Crystal  Method  Remark  n-SBH [eV]  p-SBH [eV]
fcc Co(110) on a cubic C(110) substrate, lattice match 3  r2SCAN+rVV10 with HSE06 band edges  this method failed a lab check: a barrier's change between two metals on one substrate  4.37  0.934